First-principles data

Q: What does DFT-PBEsol give for the band of the O-H stretch of weakly hydrogen-bonded OH bonded to Hf and Si (one mode per cell) at the reacting site after the step O-HfCl3* + H2S → O-HfCl2(SH)* + HCl (earlier: HfCl4 binds at O-H and loses Cl as HCl) on OH-terminated α-cristobalite SiO<sub>2</sub>(101) with 4.9 single Si-OH groups per nm² (1.6 nm² surface cell) (remark: not checked against measurements; the product may have lower forms; rough, from few k-points)?
A: The infrared intensity (per cell, summed over both in-plane directions) is 620 km/mol.

Q: What does rev-vdW-DF2 give for the band of the rock of CH3 bonded to Si (the highest in wavenumber of 3 such; 3 modes per cell) at the reacting site after the step Si-H* + SiMe3(NMe2) → Si-SiMe3* + HNMe2 on H-saturated Si(100)-2×1 (two H per dimer, one on each Si) (1.2 nm² surface cell) (remark: not checked against measurements; the product may have lower forms)?
A: The infrared intensity (per cell, field normal to the surface) is 65 km/mol.